{"formula": "m-HfO2", "case": "titanium–fluorine complex (Ti_Hf–F_i), charge -2, spin 1/2, about C1 symmetry, nucleus: Hf with 7 O at 2.04 to 2.25 Å, 3.47 Å from the atom with the most spin", "xc": "DD-PBE0 on HSE06 geometries", "remark": "hardly checked against measurements for such a metal; the isotropic part lacks core polarization", "isotropic ¹⁷⁷Hf hyperfine coupling a [MHz]": 5.08, "axial ¹⁷⁷Hf hyperfine coupling b (A∥ = a + 2b) [MHz]": -0.14}